Computed values

Calculations on rutile manganese(IV) oxide (gap: HSE06, wavelength: 589, thickness: 500) with r²SCAN+U with independent particles and HSE06's gap, where absorption reaches 1 per μm (remark: 0.55 eV above the gap) yield an E(α = 1 μm⁻¹) of 2.31 eV.
Calculations on Cs3Ti2O2Br7 (space group No. 63) with r²SCAN with independent particles and HSE06's gap, where absorption reaches 1 per μm yield an E(α = 1 μm⁻¹) of 3.41 eV.
With r²SCAN+rVV10 with independent particles and HSE06's gap, where absorption reaches 1 per μm, we obtain for LiMgGa2AlTe4 (space group No. 14) (remark: 0.40 eV above the gap) an E(α = 1 μm⁻¹) of 1.28 eV.
Calculations on CaDy14ZrSe6S18 (space group C2) (gap: G0W0, wavelength: 589, thickness: 500) with r²SCAN with independent particles and G0W0's gap, where absorption reaches 1 per μm (remark: by direct transitions alone, 0.96 eV above the indirect gap) yield an E(α = 1 μm⁻¹) of 2.68 eV.
Calculations on gallium(II) oxide (space group No. 194) with r²SCAN with independent particles and HSE06's gap, where absorption reaches 1 per μm (remark: by direct transitions alone, 0.28 eV above the indirect gap) yield an E(α = 1 μm⁻¹) of 2.50 eV.
Calculations on NaNbO2 (space group P63/mmc) with r²SCAN with independent particles and HSE06's gap, where absorption reaches 1 per μm (remark: by direct transitions alone, 0.11 eV above the indirect gap) yield an E(α = 1 μm⁻¹) of 2.41 eV.
Calculations on TmCuO3 (space group No. 62) with r²SCAN+U+rVV10 with independent particles and r²SCAN+U+rVV10's gap, where absorption reaches 1 per μm (remark: by direct transitions alone, 0.09 eV above the indirect gap) yield an E(α = 1 μm⁻¹) of 1.26 eV.
Calculations on SrSb2Te8Se2 (space group No. 20) with an independent-particle absorption spectrum (r²SCAN, shifted to HSE06's gap) (remark: by direct transitions alone, 0.14 eV above the indirect gap) yield an E(α = 1 μm⁻¹) of 1.10 eV.
With r²SCAN+U with independent particles and r²SCAN+U's gap, where absorption reaches 1 per μm, we obtain for MgTiVO4 (space group P4122) an E(α = 1 μm⁻¹) of 1.14 eV.
Calculations on Nb2V4O9 (space group No. 60) with r²SCAN+U with independent particles and r²SCAN+U's gap, where absorption reaches 1 per μm yield an E(α = 1 μm⁻¹) of 1.17 eV.
Calculations on Nb2VO6 (space group P42/mnm) with an independent-particle absorption spectrum (r²SCAN, shifted to HSE06's gap) (remark: by direct transitions alone, 0.05 eV above the indirect gap) yield an E(α = 1 μm⁻¹) of 0.80 eV.
With an independent-particle absorption spectrum (r²SCAN+rVV10, shifted to HSE06's gap), we obtain for K2Se3 (space group Aea2) an E(α = 1 μm⁻¹) of 1.61 eV, a Δn(ω→0) in the IPA of 0.620, a spread of the absorption onset energy E_onset between polarisations of 0.60 eV, a zero-frequency IPA refractive index n(0) of 2.32, an ion-clamped dielectric constant within the independent-particle approximation (IPA) of 5.37 and a theoretical maximum solar cell efficiency for a film 100 nm thick of 21.0 %.
With r²SCAN with independent particles and HSE06's gap, where absorption reaches 1 per μm, we obtain for Ga5As5H5I2BrCl2 (space group Pmn21) (remark: 0.30 eV above the gap) an E(α = 1 μm⁻¹) of 2.71 eV.
Calculations on CdMnO3 (space group No. 62) with r²SCAN+U with independent particles and r²SCAN+U's gap, where absorption reaches 1 per μm (remark: by direct transitions alone, 0.29 eV above the indirect gap) yield an E(α = 1 μm⁻¹) of 0.87 eV.
With an independent-particle absorption spectrum (r²SCAN, shifted to HSE06's gap), we obtain for Cs8KYZr3As8 (space group No. 5) an E(α = 1 μm⁻¹) of 1.54 eV, a Δn(ω→0) in the IPA of 0.472, a spread of the absorption onset energy E_onset between polarisations of 0.50 eV, a zero-frequency IPA refractive index n(0) of 2.48, an ion-clamped dielectric constant within the independent-particle approximation (IPA) of 6.14 and a theoretical maximum solar cell efficiency for a film 100 nm thick of 23.1 %.
With r²SCAN with independent particles and HSE06's gap, where absorption reaches 1 per μm, we obtain for La5GaTi4O17 (space group No. 58) (remark: by direct transitions alone, 0.34 eV above the indirect gap) an E(α = 1 μm⁻¹) of 4.55 eV.
Calculations on Mg2AsI3Br4 (space group P-3) with r²SCAN with independent particles and HSE06's gap, where absorption reaches 1 per μm (remark: by direct transitions alone, 0.07 eV above the indirect gap) yield an E(α = 1 μm⁻¹) of 3.36 eV.
Calculations on Li2Sr5Ca10Si4S18 (space group No. 166) with r²SCAN+rVV10 with independent particles and HSE06's gap, where absorption reaches 1 per μm yield an E(α = 1 μm⁻¹) of 1.50 eV.
With r²SCAN+U with independent particles and HSE06's gap, where absorption reaches 1 per μm, we obtain for Ni5Ti3O12 (space group R3) (gap: HSE06, wavelength: 589, thickness: 200) (remark: by direct transitions alone, 0.03 eV above the indirect gap) an E(α = 1 μm⁻¹) of 2.01 eV.
Calculations on LaMgZnNbN4 (space group No. 9) with r²SCAN with independent particles and HSE06's gap, where absorption reaches 1 per μm (remark: by direct transitions alone, 0.77 eV above the indirect gap) yield an E(α = 1 μm⁻¹) of 3.24 eV.
With r²SCAN with independent particles and HSE06's gap, where absorption reaches 1 per μm, we obtain for Cu12Ti4SiO16 (space group I23) (remark: by direct transitions alone, 0.27 eV above the indirect gap) an E(α = 1 μm⁻¹) of 3.62 eV.
Calculations on W15Te6Se10S14 (space group No. 143) with r²SCAN with independent particles and HSE06's gap, where absorption reaches 1 per μm yield an E(α = 1 μm⁻¹) of 1.14 eV.
With r²SCAN+U with independent particles and r²SCAN+U's gap, where absorption reaches 1 per μm, we obtain for Ba2CuO3 (space group No. 71) (remark: by direct transitions alone, 0.08 eV above the indirect gap) an E(α = 1 μm⁻¹) of 1.54 eV.
Calculations on MgBeTi2V2O8 (space group C2221) (gap: own, wavelength: 589, thickness: 30) with r²SCAN+U with independent particles and r²SCAN+U's gap, where absorption reaches 1 per μm yield an E(α = 1 μm⁻¹) of 1.42 eV.